{"formula": "pristine tungsten (100) surface", "case": "one impact of a neutral 25 eV He atom, incident along the normal, on a line that passes 1.29 Å from W at the top and 1.64 Å from W at the top, slab at 0 K", "xc": "r²SCAN molecular dynamics", "remark": "not checked against measurements; one trajectory, not a mean", "He kinetic energy after reflection [eV]": 19.85, "E_f/E_i of the scattered He [%]": 79.4, "θ_f (scattered He, from normal) [°]": 26, "angle through which the reflected He projectile is deflected from its original direction [°]": 154}